InAlP2 (P-4m2) with Si on 6.25% of the In sites (6.8×10²⁰ cm⁻³), ordered alloy, periodic array of neutral dopants, at the undoped r2SCAN lattice, site symmetry -42m
functional: DFT (r2SCAN)
remark: not checked against measurements
average distance from Si to its nearest neighbors: 2.311 Å
off-site displacement of the silicon atom: 0.00 Å
avg. NN bond length of the replaced host atom (undoped): 2.538 Å

MgZnO₂ in space group Pmc2₁ doped to 1.3×10²¹ cm⁻³ with Si on the Mg sublattice (6.25% of sites), ordered alloy, periodic array of neutral dopants, at the undoped r2SCAN lattice, site symmetry m
functional: DFT (r2SCAN)
remark: not checked against measurements
average distance from Si to its nearest neighbors: 1.665 Å
length of the shortest bond to silicon: 1.665 Å
length of the longest bond between silicon and its nearest neighbours: 1.666 Å
off-site displacement of the silicon atom: 0.05 Å
avg. NN bond length of the replaced host atom (undoped): 1.964 Å